Simulation summary

Formula & System & Theory & Remark & Result \\
\hline
low-density amorphous InGaZnO4 (4.75 g/cm³) & O atom (bonded to 1 In and 2 Ga; 3.21 Å from the defect) at interstitial H (charge +1; as a hydroxyl; nearest metals In at 2.5 Å, In at 2.6 Å, In at 2.7 Å, Zn at 2.9 Å and Ga at 3.2 Å) & LAK on r2SCAN geometries & such values missed their lab check; a learned potential made the glass & ¹⁷O C_Q 4.81 MHz \\
amorphous In-Ga-Zn-O (In:Ga:Zn = 2:1:1) & O atom (bonded to 2 In, 1 Ga and 1 Zn; to 2 In and 1 Ga without the defect; 3.91 Å from the defect) at an O vacancy (charge +2; the missing O was bonded to 3 In and 1 Zn; nearest metals In at 2.2 Å, In at 2.6 Å, Zn at 2.7 Å, In at 2.7 Å and In at 3.3 Å) & DFT-r2SCAN & such values missed their lab check; a learned potential made the glass; includes a lasting rearrangement of the glass & ¹⁷O C_Q 4.52 MHz; EFG asymmetry parameter η 0.63 \\
amorphous In-Ga-Zn-O (In:Ga:Zn = 4:2:3) & O atom (bonded to 3 In; 2.79 Å from the defect) at interstitial H (charge -1; as a hydroxyl; nearest metals Zn at 2.4 Å, In at 2.6 Å, In at 2.6 Å, In at 3.0 Å and In at 3.0 Å) & HSE06 on r2SCAN geometries & such values missed their lab check; a learned potential made the glass; it may ionize in a larger cell; metals trap two of the electrons, and in HSE06 such forms are almost never as stable as charge +1; includes a lasting rearrangement of the glass & ¹⁷O C_Q 5.82 MHz \\
amorphous In-Ga-Zn-O (In:Ga:Zn = 1:3:2) & O atom (bonded to 2 Ga and 1 Zn; 3.06 Å from the defect) at interstitial H (charge +1; as a hydroxyl; nearest metals Ga at 2.3 Å, Zn at 2.4 Å, Ga at 3.3 Å, Zn at 3.3 Å and Zn at 3.4 Å) & DFT-r2SCAN & such values missed their lab check; a learned potential made the glass & ¹⁷O C_Q 5.86 MHz; EFG asymmetry parameter η 0.64 \\
amorphous In-Ga-Zn-O (In:Ga:Zn = 3:1:2) & O atom (bonded to 2 In and 2 Zn; 2.43 Å from the defect) at interstitial H (charge -1; as H on metal; nearest metals Zn at 1.8 Å, In at 1.9 Å, In at 2.8 Å, Zn at 3.1 Å and Ga at 3.3 Å) & HSE06 on r2SCAN geometries & such values missed their lab check; a learned potential made the glass; usually not the lowest form at this charge & ¹⁷O C_Q -2.91 MHz \\
amorphous In-Ga mixed oxide with a molar In-to-Ga ratio of 1:1 & O atom (bonded to 2 In and 1 Ga; 2.60 Å from the defect) at interstitial H (charge -1; as H on metal; nearest metals Ga at 1.7 Å, In at 2.0 Å, Ga at 2.7 Å, In at 3.3 Å and In at 3.3 Å) & HSE06 on r2SCAN geometries & such values missed their lab check; a learned potential made the glass; usually not the lowest form at this charge & ¹⁷O C_Q 5.00 MHz \\
amorphous In-Ga-Zn-O (In:Ga:Zn = 2:1:2) & O atom (bonded to 1 In, 1 Ga and 2 Zn; 3.21 Å from the defect) at interstitial H (charge -1; as H on metal; nearest metals Zn at 1.6 Å, Zn at 1.7 Å, Ga at 2.8 Å, Zn at 3.3 Å and Ga at 3.3 Å) & DFT-r2SCAN & such values missed their lab check; a learned potential made the glass; usually not the lowest form at this charge & ¹⁷O C_Q 2.41 MHz; EFG asymmetry parameter η 0.73 \\
amorphous In-Ga-Zn oxide (In:Ga:Zn = 1:1:4) & O atom (bonded to 3 In and 1 Zn; 3.14 Å from the defect) at an O vacancy (charge 0; the missing O was bonded to 2 In and 2 Zn; nearest metals In at 1.8 Å, In at 2.2 Å, Zn at 2.4 Å, Zn at 3.0 Å and Zn at 3.4 Å) & HSE06 on r2SCAN geometries & such values missed their lab check; a learned potential made the glass; it may ionize in a larger cell & ¹⁷O C_Q 2.82 MHz \\
amorphous In-Ga oxide (In:Ga = 1:5) & O atom (bonded to 3 Ga; 2.80 Å from the defect) at an O vacancy (charge +2; the missing O was bonded to 3 Ga; nearest metals Ga at 2.0 Å, Ga at 2.2 Å, Ga at 2.3 Å, Ga at 3.2 Å and Ga at 3.9 Å) & HSE06 on r2SCAN geometries & such values missed their lab check; a learned potential made the glass & ¹⁷O C_Q 5.63 MHz \\
amorphous In-Ga-Zn-O (In:Ga:Zn = 1:1:2) & O atom (bonded to 2 In and 1 Zn; 3.02 Å from the defect) at interstitial H (charge +1; as a hydroxyl; nearest metals Ga at 2.3 Å, Zn at 2.4 Å, Zn at 2.5 Å, Zn at 2.6 Å and In at 3.1 Å) & LAK on r2SCAN geometries & such values missed their lab check; a learned potential made the glass & ¹⁷O C_Q 4.67 MHz \\
amorphous In-Ga-Zn-O (In:Ga:Zn = 1:2:1) & O atom (bonded to 2 In and 1 Ga; 3.37 Å from the defect) at interstitial H (charge -1; as a hydroxyl; nearest metals Ga at 2.4 Å, In at 2.5 Å, Ga at 3.0 Å, In at 3.3 Å and Ga at 3.3 Å) & DFT-r2SCAN & such values missed their lab check; a learned potential made the glass; metals trap two of the electrons, and in HSE06 such forms are almost never as stable as charge +1; includes a lasting rearrangement of the glass & ¹⁷O C_Q 5.45 MHz; EFG asymmetry parameter η 0.28 \\
amorphous In-Ga-Zn-O (In:Ga:Zn = 5:1:6) & O atom (bonded to 1 In and 2 Zn; 3.46 Å from the defect) at an O vacancy holding one H (charge -1; as H on metal; the missing O was bonded to 3 In; nearest metals In at 1.9 Å, In at 2.2 Å, In at 2.4 Å, In at 2.5 Å and Ga at 3.6 Å) & LAK on r2SCAN geometries & such values missed their lab check; a learned potential made the glass; it may ionize in a larger cell; metals trap two of the electrons, and in HSE06 such forms are almost never as stable as charge +1; includes a lasting rearrangement of the glass; the sign means little, as η is near 1 & ¹⁷O C_Q -3.09 MHz \\
amorphous-phase Ga2O3 & O atom (bonded to 3 Ga; 2.53 Å from the defect) at an O vacancy (charge +2; the missing O was bonded to 3 Ga; nearest metals Ga at 2.4 Å, Ga at 2.5 Å, Ga at 2.6 Å, Ga at 3.5 Å and Ga at 3.5 Å) & DFT-r2SCAN & such values missed their lab check; a learned potential made the glass; includes a lasting rearrangement of the glass & ¹⁷O C_Q 6.19 MHz; EFG asymmetry parameter η 0.58 \\
amorphous In-Ga-Zn-O (In:Ga:Zn = 4:1:1) & O atom (bonded to 2 In and 1 Ga; 3.38 Å from the defect) at interstitial H (charge -1; as a hydroxyl; nearest metals Zn at 2.2 Å, In at 2.4 Å, In at 2.6 Å, Ga at 2.7 Å and Zn at 3.2 Å) & HSE06 on r2SCAN geometries & such values missed their lab check; a learned potential made the glass; the structure isn't a minimum in HSE06; metals trap two of the electrons, and in HSE06 such forms are almost never as stable as charge +1; includes a lasting rearrangement of the glass & ¹⁷O C_Q 5.29 MHz \\
amorphous In-Ga-Zn-O (In:Ga:Zn = 1:4:1) & O atom (neighbours Ga at 1.81 Å (which has 4 O), Ga at 1.84 Å (4 O), Ga at 2.01 Å (5 O); 2.26 Å from the defect) at an O vacancy holding one H (charge +1; as H on metal; the missing O was bonded to 3 Ga; nearest metals Ga at 1.8 Å, Ga at 2.0 Å, Ga at 2.1 Å, Ga at 2.8 Å and Ga at 3.4 Å) & LAK on r2SCAN geometries & such values missed their lab check; a learned potential made the glass & ¹⁷O C_Q 5.75 MHz; EFG asymmetry parameter η 0.51 \\
amorphous In-Ga-Zn-O (In:Ga:Zn = 1:3:6) & O atom (bonded to 1 Ga and 3 Zn at 1.92 to 2.28 Å), defect-free, quenched sample 2 & DFT-r2SCAN & such values missed their lab check; a learned potential made the glass; the sign means little, as η is near 1 & ¹⁷O C_Q 3.63 MHz; EFG asymmetry parameter η 0.92 \\
amorphous In-Ga-Zn oxide (In:Ga:Zn = 10:1:1) & O atom (bonded to 4 In at 2.05 to 2.41 Å), defect-free, quenched sample 2 & LAK on r2SCAN geometries & such values missed their lab check; a learned potential made the glass & ¹⁷O C_Q 1.81 MHz \\
amorphous In-Zn mixed oxide with a molar In-to-Zn ratio of 1:5 & O atom (bonded to 1 In and 3 Zn at 1.92 to 2.09 Å), defect-free, quenched sample 1 & LAK on r2SCAN geometries & such values missed their lab check; a learned potential made the glass & ¹⁷O C_Q 1.92 MHz \\
amorphous In-Zn mixed oxide with a molar In-to-Zn ratio of 1:2 & O atom (bonded to 2 In and 2 Zn; 3.60 Å from the defect) at an O vacancy (charge 0; the missing O was bonded to 2 In and 2 Zn; nearest metals Zn at 1.7 Å, In at 1.8 Å, In at 2.1 Å, Zn at 2.9 Å and Zn at 3.5 Å) & DFT-r2SCAN & such values missed their lab check; a learned potential made the glass; it may ionize in a larger cell & ¹⁷O C_Q 2.49 MHz; EFG asymmetry parameter η 0.83 \\
amorphous In-Ga-Zn oxide (In:Ga:Zn = 2:1:3) & O atom (bonded to 3 In and 1 Zn; 2.87 Å from the defect) at an O vacancy holding two H (charge +2; as one H on metal and a hydroxyl; the missing O was bonded to 1 In and 2 Zn; nearest metals Zn at 1.9 Å, In at 2.2 Å, Zn at 2.4 Å, In at 3.1 Å and Zn at 3.6 Å) & LAK on r2SCAN geometries & such values missed their lab check; a learned potential made the glass & ¹⁷O C_Q 3.62 MHz \\
amorphous In-Ga-Zn-O (In:Ga:Zn = 5:1:3) & O atom (bonded to 3 In and 1 Zn; 3.12 Å from the defect) (the higher in coupling of 2 such) at an O vacancy holding one H (charge +1; as H on metal; the missing O was bonded to 3 In and 1 Zn; nearest metals In at 2.0 Å, In at 2.4 Å, In at 2.5 Å, Zn at 2.9 Å and In at 3.4 Å) & HSE06 on r2SCAN geometries & such values missed their lab check; a learned potential made the glass; the structure isn't a minimum in HSE06 & ¹⁷O C_Q 1.48 MHz \\
amorphous In-Zn mixed oxide with a molar In-to-Zn ratio of 1:1 & O atom (bonded to 2 In and 2 Zn at 1.91 to 2.12 Å), defect-free, quenched sample 1 & r2SCAN with semicore states & such values missed their lab check; a learned potential made the glass & ¹⁷O C_Q -1.53 MHz \\
amorphous In2O3 & O atom (bonded to 3 In at 2.07 to 2.13 Å) (the higher in coupling of 2 such), defect-free, quenched sample 2 & r2SCAN with semicore states & such values missed their lab check; a learned potential made the glass & ¹⁷O C_Q 5.72 MHz \\
amorphous In-Zn mixed oxide with a molar In-to-Zn ratio of 5:1 & O atom (bonded to 2 In and 2 Zn; 3.21 Å from the defect) at interstitial H (charge -1; as a hydroxyl; nearest metals Zn at 2.5 Å, In at 2.6 Å, In at 2.8 Å, In at 2.9 Å and In at 2.9 Å) & LAK on r2SCAN geometries & such values missed their lab check; a learned potential made the glass; it may ionize in a larger cell; metals trap two of the electrons, and in HSE06 such forms are almost never as stable as charge +1; includes a lasting rearrangement of the glass & ¹⁷O C_Q 2.01 MHz \\
amorphous In-Ga oxide (In:Ga = 3:1) & O atom (bonded to 2 In and 2 Ga; 3.65 Å from the defect) at an O vacancy (charge 0; the missing O was bonded to 2 In and 1 Ga; nearest metals Ga at 1.6 Å, In at 2.0 Å, In at 2.2 Å, Ga at 3.0 Å and In at 3.5 Å) & HSE06 on r2SCAN geometries & such values missed their lab check; a learned potential made the glass & ¹⁷O C_Q 2.04 MHz \\
amorphous In-Zn mixed oxide with a molar In-to-Zn ratio of 2:1 & O atom (bonded to 1 In and 2 Zn at 1.94 to 2.05 Å), defect-free, quenched sample 2 & r2SCAN with semicore states & such values missed their lab check; a learned potential made the glass & ¹⁷O C_Q -4.95 MHz \\
amorphous In-Ga-Zn oxide (In:Ga:Zn = 2:2:1) & O atom (neighbours In at 2.06 Å (which has 5 O), In at 2.07 Å (5 O), In at 2.09 Å (5 O); 2.73 Å from the defect) at interstitial H (charge -1; as H on metal; nearest metals Zn at 1.6 Å, In at 2.3 Å, In at 2.6 Å, Ga at 3.4 Å and In at 3.6 Å) & LAK on r2SCAN geometries & such values missed their lab check; a learned potential made the glass; usually not the lowest form at this charge & ¹⁷O C_Q 5.79 MHz; EFG asymmetry parameter η 0.28 \\
amorphous In-Ga-Zn-O (In:Ga:Zn = 3:1:1) & O atom (bonded to 2 In and 1 Ga; 3.65 Å from the defect) at an O vacancy (charge +2; the missing O was bonded to 3 In; nearest metals In at 2.6 Å, In at 2.6 Å, In at 2.7 Å, In at 3.1 Å and In at 3.5 Å) & DFT-r2SCAN & such values missed their lab check; a learned potential made the glass & ¹⁷O C_Q 5.94 MHz; EFG asymmetry parameter η 0.70 \\
amorphous Ga-Zn mixed oxide with a molar Ga-to-Zn ratio of 2:1 & O atom (bonded to 2 Ga and 1 Zn; 2.89 Å from the defect) at an O vacancy (charge 0; the missing O was bonded to 3 Ga; nearest metals Ga at 1.4 Å, Ga at 1.6 Å, Ga at 2.3 Å, Ga at 3.4 Å and Zn at 3.4 Å) & DFT-r2SCAN & such values missed their lab check; a learned potential made the glass & ¹⁷O C_Q 5.63 MHz; EFG asymmetry parameter η 0.86 \\
amorphous Ga-Zn mixed oxide with a molar Ga-to-Zn ratio of 1:2 & O atom (bonded to 3 Ga and 1 Zn; to 3 Ga without the defect; 2.80 Å from the defect) at interstitial H (charge -1; as H on metal; nearest metals Ga at 1.6 Å, Zn at 1.8 Å, Zn at 2.8 Å, Ga at 2.9 Å and Ga at 2.9 Å) & HSE06 on r2SCAN geometries & such values missed their lab check; a learned potential made the glass; usually not the lowest form at this charge & ¹⁷O C_Q 2.85 MHz \\
amorphous In-Ga-Zn-O (In:Ga:Zn = 3:2:1) & O atom (bonded to 3 In and 1 Ga; 3.49 Å from the defect) at interstitial H (charge +1; as a hydroxyl; nearest metals In at 2.4 Å, In at 2.6 Å, Ga at 2.6 Å, Ga at 2.6 Å and Zn at 2.7 Å) & DFT-r2SCAN & such values missed their lab check; a learned potential made the glass; the sign means little, as η is near 1 & ¹⁷O C_Q 1.73 MHz; EFG asymmetry parameter η 0.99 \\